DFT results

1. amorphous InGaZnO4, Ga atom (bonded to 4 O; 3.10 Å from the defect) at an O vacancy (charge +2; the missing O was bonded to 1 In, 1 Ga and 1 Zn; nearest metals Zn at 2.0 Å, Ga at 2.3 Å, In at 2.5 Å, Ga at 3.1 Å and Ga at 3.3 Å): r2SCAN meta-GGA (remark: not checked against measurements; a learned potential made the glass; without the cell's charged background, about 0.2 eV higher per unit of positive charge; with the core hole its sign may differ) initial-state Ga 1s binding-energy shift (relative to its element's mean in the defect-free film) 0.43 eV, initial-state Ga 1s binding-energy shift (relative to the same atom without the defect) -0.13 eV